Crystal; Symmetry; Method; Remark; Result; experiment
ScFeAl; Amm2; the RPA on formation and cohesion (on r²SCAN's orbitals); -; "formation energy by the RPA -0.38 eV per atom; cohesive energy by the RPA 4.17 eV per atom"; -
MoCoB; Pnma; the RPA on formation and cohesion (on r²SCAN's orbitals); from ferromagnetic hcp Co; formation energy by the RPA -0.40 eV per atom; -
α2-Ti3Al; -; the RPA on formation and cohesion (on r²SCAN's orbitals); from hcp Ti; formation energy by the RPA -0.28 eV per atom; formation enthalpy -23.5 kcal/mol (298 K)